DFT results

[r2SCAN] orthorhombic Ru3SiV2 [Cmmm] (remark: metallic, and in good metals electrons carry most of the heat): ratio of bulk to shear moduli (K/G) = 2.08, longitudinal sound velocity = 6.84 km s⁻¹, transverse speed of sound = 3.71 km s⁻¹, mean sound speed = 4.13 km s⁻¹, Debye temp. = 523 K, minimal lattice thermal conductivity (k_min) = 1.4 W/(m K)
[r2SCAN+rVV10] La6Bi3Sb2Te [C2/m]: formation enthalpy = -1.5 eV per atom
[HSE06] monoclinic Se2SnTeY4 [P2/m]: computed VBM–CBM gap = 0.0 eV
[r2SCAN+U] trigonal MoO9Sr3Ta2 [P-3m1]: mean net atomic charge of Sr from Bader analysis = 1.64 e, mean net atomic charge of Ta from Bader analysis = 2.81 e, mean net atomic charge of Mo from Bader analysis = 1.93 e, mean net atomic charge of O from Bader analysis = -1.39 e